[r2SCAN] OPt2Ti4 in Fd-3m, cubic: shortest Ti–O bond length = 2.17 Å, shortest Ti–Pt bond length = 2.59 Å